transfer of one hydrogen atom from Ni(CH$_{2}$CHCH$_{2}$)* to the surface, leaving Ni(CH$_{2}$CHCH)*, on NiAl(110) (Al/Ni-terminated, 6.4 preadsorbed Al(CH$_{3}$)/nm²), supercell area of 0.94 nm² by r²SCAN+rVV10//rev-vdW-DF2 (remark: this method puts whole depositions too far uphill; the layer rearranges into a higher form than its reference, and a lower one may exist; an adsorbed state may be short-lived) => energy of reaction with all species adsorbed separately 0.84 eV
elementary step SiH$_{3}$Cl* → SiH$_{2}$Cl* + H* on the Si termination of tetragonal MoSi$_{2}$(112) at 5.6 nm⁻² I precoverage, supercell area of 1.24 nm² by RPBE//rev-vdW-DF2 (remark: not checked against measurements; the surface itself rearranges; the layer rearranges into a higher form than its reference, and a lower one may exist; an adsorbed state may be short-lived; the search may have missed a lower arrangement of the layer) => energy of reaction with all species adsorbed separately 1.20 eV
CH$_{3}$OH(ads) → CH$_{3}$O(ads) + H(ads) on Mo(110) at a CH$_{2}$CHCHCH$_{2}$ precoverage of 1.8 nm⁻², supercell area of 1.12 nm² by r²SCAN+rVV10//rev-vdW-DF2 (remark: not checked against measurements; the layer has a lower arrangement that the search missed) => energy of reaction with all species adsorbed separately -1.82 eV
splitting of surface-bound N$_{2}$H$_{4}$ into surface-bound NH$_{2}$NH and H on the rhodium (111) surface already carrying 1.9 cyclopentadienyl ligands per square nanometer, supercell area of 1.57 nm² by r²SCAN+rVV10//rev-vdW-DF2 (remark: not checked against measurements; the slab's lower magnetic state isn't used) => energy of reaction with all species adsorbed separately -0.53 eV